First-principles data

The (11-20) surface of Zr4CuC2N (space group R-3m) (8.2 Å film) was studied in HSE06 hybrid DFT (remark: doubtful: it includes the strain energy of another functional's geometry), where its surface energy equals 2.5 J/m2.
As substituting for Bi in Zr6BiSb (space group Pm-3) (1 in 4) was studied in r2SCAN+SOC, where its substitution energy equals -1.0 eV.